Computed values

When a two-dimensional structure of GeBiGaSe₄ is calculated with optB88-vdW, the valence band maximum below the vacuum level is 5.60 eV.
We ran PET-OMat-S (machine-learned potential) on a NaAgClBr(112̄0) slab in R3m (4.1 Å slab) and found that its E_surf is 0.11 J/m2.